3-layer WSe2 slab with the stacking sequence AbA BcB CbC, stacking order: bottom → top, anions: uppercase by HSE06 on r²SCAN+rVV10 geometries (remark: not checked against measurements) → change in average atomic-site electrostatic potential from layer 1 to layer 2 (numbered from the bottom up) -36.5 mV, change in average atomic-site electrostatic potential from layer 2 to layer 3 (numbered from the bottom up) -7.7 mV
5-layer stack of WS2 in AbA CaC AcA BaB AbA stacking, stacking order: bottom → top, anions: uppercase by HSE06 on r²SCAN+rVV10 geometries (remark: not checked against measurements) → change in average atomic-site electrostatic potential from layer 1 to layer 2 (numbered from the bottom up) 54.3 mV, change in average atomic-site electrostatic potential from layer 2 to layer 3 (numbered from the bottom up) 0.5 mV, change in average atomic-site electrostatic potential from layer 3 to layer 4 (numbered from the bottom up) 49.2 mV, change in average atomic-site electrostatic potential from layer 4 to layer 5 (numbered from the bottom up) -6.4 mV